## TaNbPd intermetallic [P4/nmm]
DFT-r2SCAN results
theoretical electronic band gap: 0.00 eV

## As₂Ba₂Mg₂O [I4/mmm]
SCAN0 results
theoretical minimum direct band gap: 1.908 eV

## Y₃Pt₂Ag₃ intermetallic [P-62m]
DFT (LDA) results
theoretical electronic band gap: 0.00 eV

## titanium gallium nitride (Ti₆GaN) [R-3]
DFT (LDA) results
density of electronic states g(E) within roughly 0.2 eV on either side of the Fermi level: 1.020 states/eV per atom